OsCs₂O₂Br₄ (C2/m, monoclinic)
functional: SevenNet-l3i5+D3(BJ) (machine-learned potential)
B0: 13 GPa